formula; case; functional; remark; shortest P–In bond length [Å]; maximum P–In bond length [Å]; P–Cl bond length to the adsorbate [Å]
bare InP(110); "surface P atom (bonded to 3 In, and to Cl of the adsorbate; 0.4 Å below the adsorbate-free surface's top heavy atom) beside reacted Cl2 (split into Cl (on In) and Cl (on P)), coverage 0.68 per nm²"; r2SCAN+rVV10; other products may be lower; 2.56; 2.66; 2.08